formula  symmetry  case  method  remark  result
Be2Zn4S5Se  P3m1, no. 156  -  DFT-PBEsol  -  elastic constant C13 46.13 GPa; elastic constant C33 167.6 GPa; elastic constant C44 32.81 GPa; Poisson's ratio (Hill average) 0.294; longitudinal speed of sound in a polycrystal 5.734 km/s; transverse speed of sound in a polycrystal 3.095 km/s
MgTe  Fm-3m  +1% biaxial strain in the (001) plane  PET-OMat-S (machine-learned potential)  -  energy relative to the unstrained cell 1.618 meV/atom; mean in-plane stress, positive in tension 0.948 GPa
TiCoCuGa  F-43m, no. 216  under 4 GPa  DFT-PBEsol  -  lowest optical phonon at the zone centre (negative if imaginary) 136.7 cm⁻¹
BaLaPt4  F-43m, no. 216  -  MACE-MPA-0 (machine-learned potential)  -  lowest optical phonon at the zone centre (negative if imaginary) 77.37 cm⁻¹
Cd2ZnSTe2  Cm  -  DFT-r2SCAN  -  energy of formation -0.65 eV/atom
anti-CdI2-type ditantalum carbide  -  -  WC  doubtful  mean Fermi velocity 4.074 10⁵ m/s
MnIr3Al2  P-3m1  -  HISS  -  net moment 0.76 μB/atom
CuAlC4N4  P-43m  -  DFT-r2SCAN  -  energy of formation 0.14 eV/atom